Computed values

wurtzite zinc oxide, silver-nitrogen pair (Ag_Zn–N_O), charge +2, spin 1, about Cs symmetry, nucleus: O with 1 N at 1.26 Å and 2 Zn at 2.11 Å, 1.26 Å from the atom with the most spin
functional: HSE
l = 1 component of the spin population in the atom's PAW sphere: 0.393 electrons

gas-phase dissociative electron attachment e⁻ + Mn(EtCp)(OH) → Mn(OH) + EtCp⁻
functional: r2SCAN-D4//ωB97X-D3(BJ)
remark: not checked against measurements
thermodynamic energy threshold E_thr at 0 K: 1.43 eV

NH2/NH-terminated β-Si3N4(0001) (6.0 and 6.0 nm⁻², respectively), etch step (*N)SiF3 + HF(g) → *NH + SiF4(g) (HF breaking the last Si-N back bond; once the site has reacted with 2 HF; the site also has a dative bond), surface unit cell of 1.50 nm²
functional: rev-vdW-DF2//r2SCAN+rVV10
remark: r2SCAN+rVV10 missed its lab check on barriers; a higher saddle may lie on the way; other bonds change too; the by-product is still bonded; the reference surface relaxed to a lower form; the saddle covers only a later part of the step; the saddle covers only part of the step
reverse reaction barrier with the products still adsorbed: 1.39 eV

ClF3 adsorbed on hydroxylated monoclinic HfO2(001), with 7.6 bridging OH per nm², coverage 0.95 per nm², intact
functional: r2SCAN+rVV10
remark: partly dissociated, with a bond stretched by over 18%; at best metastable, as a reacted form is lower in r2SCAN+rVV10
adsorbate net charge from Bader analysis: -0.29 e
adsorbate-induced shift of the vacuum level: 0.33 eV

Si(111), with one OH on each top Si atom, band of the O-H stretch of hydrogen-bonded OH bonded to Si (2 modes per cell) at the reacting site after the step O-H* + MoO2Cl2 → O-MoO2Cl* + HCl, 1.2 nm² cell
functional: GGA-PBEsol
remark: an idealized termination; the product may have lower forms
average bond length for the stretching mode: 0.988 Å

adatom-reconstructed clean Ge(111)-2×2, reaction In(CH3)3(g) → In(CH3)2* + CH3* (dissociative adsorption; In(CH3)2 goes to the Ge rest atom and CH3 to the Ge adatom) at an adatom and the nearest rest atom (bare Ge and bare Ge), surface cell area 1.66 nm²
functional: HSE06-D3(BJ)//r2SCAN+rVV10
remark: not checked against measurements
adsorption energy of the reactant before it reacts (negative values mean binding): -1.07 eV
ΔE_rxn from the separated reactants to the product: -2.01 eV

normal spinel magnesium aluminate, magnesium-site erbium (Er_Mg)
functional: r2SCAN with HSE06 band edges + a polaron self-interaction correction
remark: the host's gap may be too narrow; this method missed its lab check; 4f levels left out
charge-state transition level (+1/0) referenced to the VBM: 6.88 eV
charge-state transition level (+1/0) under the CBM: 0.30 eV

second intermediate in the aqueous cleavage of the Si-O bond of Si(CH2CH2CF3)(OH)2-OSiH3 (a cluster model of a low-k film or a silane's monolayer) by water (helped by H3PO4), 3 further explicit waters, etchant at 1 mol/L, associative path; at this point: adduct
functional: B3LYP-D4/C-PCM
silicon–oxygen separation along the bond to the leaving group: 1.826 Å

amorphous CaMgSi2O6, one H2O molecule, at one cell's bottleneck, centred 1.51 Å from the nearest atom of the undisturbed glass, closest contact H to O 1.24 Å, at the transition state
functional: r2SCAN+rVV10
remark: a learned potential made the glass; bonds of the glass change; for the intact gas, which may also react with the glass; the gas reacts beyond the saddle; a lower path may be missing
guest harm. vib. freq. (highest, glass fixed): 3170 cm^-1
2nd largest harmonic wavenumber of the guest species with the host immobilized: 1560 cm^-1
rigid-host harmonic frequency ω of guest mode 3 (in descending order of frequency): 1370 cm^-1
4th highest harmonic frequency of the guest (host atoms fixed): 1230 cm^-1
5th highest harmonic frequency of the guest (host atoms fixed): 1230 cm^-1
6th highest harmonic frequency of the guest (host atoms fixed): 1000 cm^-1

a single W adatom on Cu(111) with Ru in a quarter of its top layer
functional: transition-state theory on PBEsol
remark: not checked against measurements; the adatom is metastable, as it's lower once it enters or rearranges the surface; the added element's arrangement is assumed; the prefactor is assumed, and may be tenfold off
site-to-site jump frequency per path along the easiest direction at 25 °C: 510000 s⁻¹
site-to-site jump frequency per path along the easiest direction at 100 °C: 1.7e+07 s⁻¹
site-to-site jump frequency per path along the easiest direction at 250 °C: 1e+09 s⁻¹
site-to-site jump frequency per path along the easiest direction at 400 °C: 1e+10 s⁻¹

thermal MoCl4–Si2Cl6–H2 ABC ALD cycle for MoSi2 on the Mo/Si-terminated (110) face of tetragonal MoSi2, doses: 10 Pa for 2 s then 100 Pa for 10 s then 100 Pa for 10 s, with 5 s purges
functional: a mean-field microkinetic model on optB88-vdW//rev-vdW-DF2 (worse than guessing on published processes)
remark: this model missed its lab check; some by-products' volatility is assumed; self-limited growth; the amount may depend on the film's assumed reach
net growth per cycle of molybdenum at a deposition temperature of 300 °C: 18 atoms/nm²
net growth per cycle of silicon at a deposition temperature of 300 °C: 37 atoms/nm²
net growth per cycle of molybdenum at a deposition temperature of 400 °C: 20 atoms/nm²
net growth per cycle of silicon at a deposition temperature of 400 °C: 39 atoms/nm²

wurtzite aluminum nitride, hafnium-magnesium pair (Hf_Al–Mg_Al), charge +1, spin 1/2, about Cs symmetry, nucleus: Hf with 5 N at 2.01 to 2.92 Å, part of the defect, 5.03 Å from the atom with the most spin
functional: PBEsol on HSE06 geometries
remark: the isotropic part lacks core polarization
Hf-177 isotropic HFCC: 3.63 MHz
dipolar ¹⁷⁷Hf hyperfine coupling constant T (A∥ = a_iso + 2T): 0.52 MHz

gaseous SiHFCl2, name: dichlorofluorosilane
functional: G0W0@ωB97X-D3(BJ)//ωB97X-D3(BJ)
remark: not checked against measurements
IE of occupied level 8, numbered from the top with degenerate levels merged: 25.9 eV
IE of occupied level 9, numbered from the top with degenerate levels merged: 26.5 eV
IE of occupied level 10, numbered from the top with degenerate levels merged: 38.1 eV

SiH2CH3 adsorbed on Si-terminated TaSi2(10-12) precovered with 11.8 Si per nm², 1.53 nm² cell
functional: rev-vdW-DF2
q_ads (Bader): 0.24 e
work function change upon adsorption, ΔΦ: -0.32 eV
ω_max of the adsorbate (harmonic): 3022 cm^-1

amorphous In-Ga-O with In:Ga = 1:5, Ga atom (bonded to 4 O at 1.82 to 1.96 Å), defect-free quenched configuration #5
functional: HSE06 on r2SCAN geometries
remark: such values missed their lab check; a learned potential made the glass
nuclear quadrupole coupling constant C_Q of ⁷¹Ga: 21.1 MHz

c-CeO2(111) (fluorite, Fm-3m, free-standing slab, 6 cation layers), 1×2 cell, bare, 2 Gd_Ce + 1 V_O per 102 Å² cell, dopants in the second cation layer
functional: LDA on r2SCAN+rVV10 geometries
remark: the same calculation in r2SCAN+rVV10 missed its lab check
energy of segregation from the middle of the film (negative if exothermic): -0.179 eV per Gd

gas-phase silylation reaction MoO2I2 + Si2Cl6 → MoO2(SiCl3)I + SiCl3I
functional: PW6B95-D3(BJ)//ωB97X-D3(BJ)
remark: not checked against measurements; a lower saddle may exist
ΔH‡ (298 K, singlet path, vs. separated reactants): 201.8 kJ mol⁻¹

C on O's site with added F near the interface of amorphous Al2O3 on amorphous InGaZnO4, 6.3 Å into the amorphous InGaZnO4 from interface 2
functional: HSE
remark: one site in one model; one charge is only metastable; the glass itself may hold the carrier; includes a wider rearrangement of the stack; its depth differs with its charge; this method missed its lab check
defect level (+5/+4) above E_V of a-InGaZnO4: 3.03 eV

Si0.5Ge0.5(100)-(2×1) slab whose dimer atoms each carry one H, surface Si atom (bonded to H, Si and Ge, and to S of the adsorbate; 0.1 Å above the adsorbate-free surface's top heavy atom) beside adsorbed atomic S, surface coverage 0.82 nm⁻²
functional: r2SCAN ΔSCF on r2SCAN+rVV10 geometries
remark: its lab check passed, but had no case like this; one random arrangement of the alloy; a bond of the surface opens
Si 2p3/2 binding energy (referenced to the vacuum level of the adsorbate-free surface, calibrated to one measured line): 104.66 eV
ΔBE(Si 2p3/2) vs. the substrate peak: 0.71 eV
Si 2p3/2 initial-state shift vs. the substrate line: 0.25 eV
final-state component of the Si 2p3/2 CLS (referenced to the substrate line): 0.46 eV

atomic H adsorbed on Ru(0001) precovered with 1.3 cod per nm², 1.59 nm² cell, cod: 1,5-cyclooctadiene
functional: r2SCAN+rVV10//rev-vdW-DF2
remark: the same calculation in rev-vdW-DF2 missed its lab check on clean surfaces
reaction energy of formation from gaseous H2: -0.72 eV

Ir_Si defect 2.6 Å beneath the Si/Ti-terminated (0001) surface of Ti5Si3
functional: rev-vdW-DF2
remark: not fully relaxed
perpendicular height of iridium measured from the outermost atoms of the clean surface: -2.51 Å
Ir displacement from the ideal lattice site: 0.10 Å
nearest Ir–Ti separation: 2.51 Å
nearest Ir–Si separation: 2.73 Å
QTAIM charge of Ir: -2.09 e
maximum displacement of the host atoms: 0.24 Å

clean Ni(111), ordered monolayer of the thiol C11H24OS (R-SH → RS* + ½ H2, R = 11-hydroxyundecyl), areal density 4.81 nm⁻², 1-molecule supercell
functional: r2SCAN+rVV10 on rev-vdW-DF2 geometries
remark: not checked against measurements
energy change per molecule on reaction of the gas with the uncoated surface (negative if energy is released): -2.75 eV
work function of the unfunctionalized surface: 5.00 eV

second transition state in the aqueous cleavage of the Si-H bond of SiH(CH3)2-H (a cluster model of hydrogen-rich SiC or SiCO) by F⁻, 3 further explicit waters, etchant at 1 mol/L, associative path; at this point: Si-H breaks
functional: B3LYP-D4/C-PCM
silicon–hydrogen separation along the bond to the leaving group: 2.533 Å
imaginary-mode frequency ν_i (magnitude): 175 cm^-1

Mo(110) + 0.5 ML O (3-fold hollow, 2×1), one impact of a neutral 25 eV Xe atom, incident along the normal, on a line that passes 0.97 Å from Mo 0.1 Å below the top and 1.70 Å from Mo at the top, slab at 0 K, depths below the host's highest atom, negative above it
functional: r2SCAN molecular dynamics
remark: one trajectory, not a mean
ΔE_pot at 61.2 fs: 10.92 eV
ΔE_pot at 103.1 fs: 14.38 eV
ΔE_pot at 187.1 fs: 15.33 eV
ΔE_pot at 268.1 fs: 6.85 eV
ΔE_pot at 340.1 fs: 8.23 eV
ΔE_pot at 412.1 fs: 8.48 eV